First-principles data

At the r2SCAN+rVV10 level, a surface Mo atom (bonded to O and 10 Mo, and to O and C of the adsorbate; 1.2 Å below the adsorbate-free surface's top heavy atom; one of 2 alike) beside intact adsorbed RuCpEt(CO)2 on O(2×1)/Mo(110) with threefold-hollow adsorption at θ_O = 0.5 (surface coverage 0.89 nm⁻²) shows a Mo–O bond length of 2.07 Å, a d_min(Mo–Mo) of 2.61 Å, a maximum Mo–Mo bond length of 3.27 Å, a molybdenum–oxygen bond distance to the adsorbate of 2.18 Å and a molybdenum–carbon bond distance to the adsorbate of 2.34 Å.
According to B2GP-PLYP-D3(BJ)//ωB97X-D3(BJ), non-resonant production of the fragment ion pair Ta⁺ + NH2⁻ by electron impact on gaseous Ta(NH2) (remark: not checked against measurements; spin-contaminated; an atom's spin-orbit lowering may be too small) has a thermochemical threshold Eth(0 K) of 10.87 eV.
According to r2SCAN+rVV10//rev-vdW-DF2, F(ads) on Rh(111) predosed with O to 11.9 atoms per nm² (supercell area of 1.01 nm²) (remark: the same calculation in rev-vdW-DF2 missed its lab check on clean surfaces; the slab's lower magnetic state isn't used) has an E_ads (negative if bound) of -3.12 eV and a change in adsorption energy relative to the clean surface (positive = weaker binding) of 0.62 eV.
At the LAK on r2SCAN geometries level, an O atom (neighbours Zn at 2.00 Å (which has 4 O), Zn at 2.01 Å (5 O), Zn at 2.07 Å (4 O), In at 2.18 Å (5 O); 2.35 Å from the defect) at interstitial H (charge 0; as H on metal; nearest metals Zn at 1.7 Å, Zn at 1.7 Å, Ga at 2.8 Å, In at 3.1 Å and In at 3.2 Å) in InGaZnO4 (amorphous, quench rate = 3 K/ps) (remark: a learned potential made the glass; the structure isn't a minimum in HSE06; this form is never the stable one in HSE06) shows a local s spin magnetization inside the PAW sphere of 0.006 electrons and a p-projected spin density integrated over the atomic PAW sphere of 0.161 electrons.
According to DD-r2SCAN, Co on Hf's site in monoclinic HfO2 (space group P21/c) (net spin 4 μB at charge +1 and 5 μB at charge 0, in a metastable form at charge +1) (remark: the same atoms are lower as another defect; may be a broken-symmetry spin state) has a ΔQ (+1/0) of 3.42 amu^½ Å and a maximum displacement of any atom between the q = +1 and q = 0 geometries of 0.16 Å.
According to RPBE//rev-vdW-DF2, RhI adsorbed on the Al/Rh-terminated RhAl(110) surface (remark: the same calculation in rev-vdW-DF2 missed its lab check) has an E_form (ref. Rh(s), HI(g), H2(g)) of -0.79 eV.
According to DD-RSH-CAM, P_O in sinoite (disilicon dinitride oxide) (remark: the host's gap may be too wide; this method missed its lab check) has a (0/+) charge transition level above the VBM of 2.02 eV, a (0/+) charge transition level below the CBM of 6.09 eV, a (−/0) charge transition level above the VBM of 4.04 eV and a (−/0) charge transition level below the CBM of 4.07 eV.
At the one-shot HSE06 on r2SCAN+rVV10 orbitals and geometries level, a substrate-free Hf0.5Zr0.5O2 film with a thickness of 8 cation layers, cut parallel to the (101) plane of the polar Pca21 crystal (polar direction c, Hf/Zr/Hf/Zr plane sequence, each surface loses 2 O per 37 Å² cell and gains 2 F per O lost) (remark: not checked against measurements; it may have no barrier to the lower form; only metastable; the k-mesh can miss a band edge) shows an electron affinity E_vac − EC (bulk EC, surface with positive bound polarization charge) of 2.97 eV and a χ (bulk CBM, P⁻ surface) of 4.79 eV.
According to RPBE//rev-vdW-DF2, CH2NCH2 adsorbed on Si-terminated PtSi(011) (axes b < a < c) (remark: the same calculation in rev-vdW-DF2 missed its lab check) has a reaction energy to form it from the gases CH4, NH3 and H2 of 2.99 eV.
According to RPBE on r2SCAN geometries, Mo_i diffusion in cubic tungsten mononitride (WN) (space group Pm-3m) (remark: not checked against measurements; a lower path may be missing) has a migration barrier in all three dimensions of 5.30 eV and an E_sol of Mo at the highest saddle point (μ_Mo = E_bulk) of 5.82 eV.
At the r2SCAN+rVV10 level, halite-structured AlN with a cation-site Zn occupancy of 8.33% and an anion-site O occupancy of 8.33% (fully relaxed, single Al44Zn4N44O4 SQS) (remark: not checked against measurements) shows an a of 4.056 Å.
At the HSE06-D3//r2SCAN+rVV10 level, Al(NMe2)3 adsorbed on α-quartz SiO2(0001) with 9.7 geminal silanols per nm² (coverage 0.70 per nm², reacted: AlC6H20N3 (with H2 from the surface, on O)) (remark: the same calculation in r2SCAN+rVV10 missed its lab check; counts from the monomer, though the vapour can be largely dimers; other products may be lower) shows an energy change on reactive adsorption of the gas-phase molecule (negative if exothermic) of -2.45 eV.